{"formula": "antipolar orthorhombic (Pbca) Hf0.5Zr0.5O2 with La on 6.25% of cation sites, compensating vacancies on 1.56% and uncompensated vacancies on 1.56% of O sites", "case": "fully relaxed, single Hf15Zr15La2O62 SQS", "xc": "r²SCAN", "remark": "not checked against measurements", "energy difference from the polar Pca2_1 phase, E − E(Pca2_1) [meV per formula unit]": -4.8}
{"formula": "tetragonal (P42/nmc) HfO2 with Mg on 6.25% of the cation sites and Nb on 12.5% of the cation sites", "case": "stress-free, one quasi-random Hf26Nb4Mg2O64 cell", "xc": "r²SCAN+rVV10", "remark": "this method missed its lab check; the tetragonal cell is distorted, and is tetragonal only on average", "energy difference from the polar Pca2_1 phase, E − E(Pca2_1) [meV per formula unit]": 53.5}
{"formula": "Y:HfO2 in the antipolar Pbca phase with 6.25% cation-site substitution and compensating vacancies on 1.56% of the O sublattice, dopants filling adjacent polar-phase (001) cation planes in turn", "case": "no external stress, supercell composition Hf30Y2O63", "xc": "HSE06 on r²SCAN+rVV10 geometries", "remark": "not checked against measurements", "energy difference from the polar Pca2_1 phase, E − E(Pca2_1) [meV per formula unit]": -12.5}
{"formula": "Hf0.5Zr0.5O2 + 12.5 at.% Y + 6.25 at.% Mo (cation basis), orthorhombic Pbca, antipolar", "case": "fully relaxed, single Hf13Zr13Y4Mo2O64 SQS", "xc": "r²SCAN+rVV10", "remark": "not checked against measurements", "energy difference from the polar Pca2_1 phase, E − E(Pca2_1) [meV per formula unit]": -4.2}
{"formula": "non-polar orthorhombic (Pbcn) HfO2 with N on 1.56% of the anion sites and F on 1.56% of the anion sites", "case": "no external stress, supercell composition Hf32O62NF", "xc": "PBEsol", "remark": "not checked against measurements", "energy difference from the polar Pca2_1 phase, E − E(Pca2_1) [meV per formula unit]": 71.9}
{"formula": "O-deficient, Li-doped monoclinic Hf0.5Zr0.5O2 (P21/c), 6.25% of cation sites holding Li and 4.69% of O sites empty for charge neutrality", "case": "fully relaxed, single Hf15Zr15Li2O61 SQS", "xc": "r²SCAN", "remark": "not checked against measurements; the polar phase is strongly distorted", "energy difference from the polar Pca2_1 phase, E − E(Pca2_1) [meV per formula unit]": -45.0}
{"formula": "oxygen-deficient antipolar Pbca Hf0.5Zr0.5O2 with cation fractions of 3.12% Al and 3.12% Gd compensated by vacancies at 1.56% of the oxygen positions", "case": "fully relaxed, single Hf15Zr15AlGdO63 SQS", "xc": "PBEsol", "remark": "not checked against measurements", "energy difference from the polar Pca2_1 phase, E − E(Pca2_1) [meV per formula unit]": -15.1}